Simulation summary

With DFT-r2SCAN, we obtain for the V-Ta-Ir compound V<sub>2</sub>TaIr (P4<sub>2</sub>/mmc) a density of 13.34 g/cm³, a mean distance to the nearest neighbour of 2.508 Å, a lattice constant a of 4.857 Å, a lattice constant c of 5.014 Å and a mean distance from the V site to its 14 nearest neighbours of 2.854 Å. With PET-OMAD-S (machine-learned potential), we obtain for dinickel boride (Ni<sub>2</sub>B) (I4/mcm) a lowest optical phonon at the zone centre (negative if imaginary) of 150.5 cm⁻¹. Calculations on GeS2 (Fdd2) with PET-OMAD-S (machine-learned potential) yield a lowest optical phonon at the zone centre (negative if imaginary) of 39.48 cm⁻¹. Calculations on ZnTiF6 (Fm-3m) with HSE06+BSE yield a binding energy of the lowest direct exciton of 2.705 eV, an energy of the lowest bright exciton of 4.600 eV and a refractive index at 589 nm with excitons of 1.606. With r2SCAN+SOC, we obtain for the Ti-W compound Ti<sub>3</sub>W (Pm-3n) a density of states within about 0.2 eV of the Fermi level of 1.951 states/eV per atom. With DFT-PBEsol, we obtain for MgCdSeTe (R3m) (at 4 gigapascals) a calculated smallest direct gap of 1.076 eV. With DFT-HSE06, we obtain for InGa<sub>2</sub>AsSb<sub>2</sub> (P3m1) ((10-10)-plane biaxial strain: -4.5%, cell clamped out of plane) a lowest optical phonon at the zone centre (negative if imaginary) of 28.14 cm⁻¹. Calculations on Ge5SSe2Te2 (R3m) with vdW-DF2 yield a calculated band gap of 0.48 eV. With DFT-HSE06, we obtain for Mg<sub>2</sub>CdZn<sub>3</sub>O<sub>6</sub> (magnesium cadmium zinc oxide) (P3m1) ((10-10)-plane biaxial strain: +1.6%, cell clamped out of plane) a calculated band gap of 2.79 eV. With DFT-PBEsol, we obtain for NbW<sub>3</sub>Ru<sub>2</sub>C<sub>3</sub> (niobium tungsten ruthenium carbide) (P3m1) a density of states within about 0.2 eV of the Fermi level of 0.632 states/eV per atom, a shear modulus (Hill average) of 77.77 GPa, a Young's modulus (Hill average) of 214.1 GPa, an elastic constant C11 of 392.0 GPa, an elastic constant C12 of 226.6 GPa and an elastic constant C13 of 227.0 GPa. Calculations on the Co-Pt-Ni compound Co<sub>4</sub>PtNi (P6/mmm) (at 9 gigapascals) with r2SCAN+rVV10 yield a density of states within about 0.2 eV of the Fermi level of 0.740 states/eV per atom, a spin polarisation near the Fermi level of -65.87 % and a largest spin moment on one atom of 2.057 μB. With PET-MAD-S 1.6 (machine-learned potential), we obtain for InHBr (Immm) a volume of 28.4 Å³/atom. With DFT-r2SCAN, we obtain for ZnSiN2 (R3m) (at 3 GPa) a lattice constant a of 3.040 Å, a lattice constant c of 15.48 Å, a density of 4.887 g/cm³, a mean distance to the nearest neighbour of 1.768 Å, a shortest distance from N to its first shell of neighbours of 1.639 Å and a longest distance from N to its first shell of neighbours of 2.087 Å. Calculations on MgBeGe<sub>2</sub>P<sub>4</sub> (I-4) (ε<sub>biax</sub> = -3.6% in the (001) plane) with DFT-r2SCAN yield a strain normal to the (001) plane of 3.148 %. With GAM, we obtain for Cu2HgIn2Se5 (Cm) a lowest optical phonon at the zone centre (negative if imaginary) of 25.13 cm⁻¹. With DFT-PBEsol, we obtain for the Mg-Ni compound MgNi (P4/mmm) a density of states within about 0.2 eV of the Fermi level of 0.397 states/eV per atom and a mean Fermi velocity of 5.662 10⁵ m/s. With B3PW91, we obtain for Be<sub>2</sub>Cd<sub>3</sub>Se<sub>2</sub>Te<sub>3</sub> (Imm2) (at 2 gigapascals) a calculated smallest direct gap of 2.149 eV. Calculations on Na2MnSnCl6 (R3) (on the lattice of Na2MnSnBr6) with DFT-r2SCAN yield a largest spin moment on one atom of 4.558 μB. With optB86b-vdW, we obtain for Sb2S2Se (R-3m) (-2.25% biaxial strain in the (0001) plane) a volume of 24.7 Å³/atom. Calculations on Zn<sub>3</sub>Si<sub>5</sub> (zinc silicide) (R-3m) with DFT-PBEsol yield a lowest optical phonon at the zone centre (negative if imaginary) of -90.03 cm⁻¹. With MACE-MPA-0 (machine-learned potential), we obtain for the Fe-Ga compound Fe<sub>7</sub>Ga (I4/mmm) a lowest optical phonon at the zone centre (negative if imaginary) of 152.4 cm⁻¹. With SevenNet-l3i5 (machine-learned potential), we obtain for A15 Ti3Ir (Pm-3n) (+3.6% biaxial strain in the (001) plane, other dimensions held) a lowest optical phonon at the zone centre (negative if imaginary) of 42.55 cm⁻¹. With PET-OMat-S (machine-learned potential), we obtain for the Zr-Ru-Ni-Ga compound Zr<sub>3</sub>Ru<sub>2</sub>NiGa<sub>3</sub> (P-62m) a lowest optical phonon at the zone centre (negative if imaginary) of 97.17 cm⁻¹. With DFT-r2SCAN, we obtain for AlB2N2P (I-4m2) a hole mass (harmonic mean over directions) of 0.393 m_e, a shear modulus (Hill average) of 175.7 GPa, a Young's modulus (Hill average) of 416.9 GPa, an elastic constant C11 of 493.0 GPa and an elastic constant C12 of 28.64 GPa. Calculations on BaCuP (barium copper phosphide) (P6<sub>3</sub>/mmc) with DFT-HSE06 (remark: without LO-TO splitting) yield a highest zone-center phonon of 227 cm-1. With PBEsol on HSE06 bands + spin-orbit coupling, we obtain for Al4N3P (Pm) an electron mobility at 300 K (mean over directions) of 682.3 cm²/(V s) and a hole mobility at 300 K (mean over directions) of 92.58 cm²/(V s). With PET-MAD-S 1.6 (machine-learned potential), we obtain for Li<sub>2</sub>MgCdBiSb (Pmm2) (applied [001]–[100] shear of +3.6%) (remark: without LO-TO splitting) a highest zone-center phonon of 312 cm-1. With B3PW91, we obtain for Al<sub>2</sub>B<sub>4</sub>N<sub>5</sub>As (R3) a calculated band gap of 4.76 eV. With r2SCAN+D3(BJ)-ATM, we obtain for In<sub>6</sub>N<sub>3</sub>PAs<sub>2</sub> (P31m) (at 8 gigapascals) a density of states within about 0.4 eV of the Fermi level of 0.119 states/eV per atom. Calculations on CrB-type nickel monoboride (-4.5% strain applied along the [010] axis) with HISS (remark: without LO-TO splitting) yield a highest zone-center phonon of 843 cm-1. Calculations on AlB2-type hafnium diboride (P6/mmm) (+1.5% strain applied along the [11-20] axis) with PET-OMAD-S (machine-learned potential) (remark: without LO-TO splitting) yield a highest zone-center phonon of 757 cm-1. Calculations on the V-Zr-Cr-Ru compound VZrCrRu (P4mm) with DFT-PBEsol yield a lowest optical phonon at the zone centre (negative if imaginary) of 113.3 cm⁻¹.